Crystal	Symmetry	System	Theory	Remark	Result
SrPbGeO4	P212121	N substituting for O (site 1 of 4), 1 in 16	DFT-PBE	doubtful	largest local spin magnetic moment μ_spin 0.538 μB
LaY	P-6m2	(11-20) surface, 7.1 Å film	DFT-PBE	doubtful: it includes the strain energy of another functional's geometry	E_surf 0.78 J m-2